{"compound": "SiMeCl3 adsorbed on fluorinated α-Al2O3(0001), with 15.3 bridging F per nm²", "system": "molecularly adsorbed at 0.73 per nm²", "method": "r2SCAN+rVV10", "min. nonbonded d(Cl···Al), Cl in adsorbate, Al in surface [Å]": 3.80, "largest Si-Cl bond length change upon adsorption [Å]": 0.004, "largest Si-C bond length change upon adsorption [Å]": -0.002, "largest C-H bond length change upon adsorption [Å]": -0.001}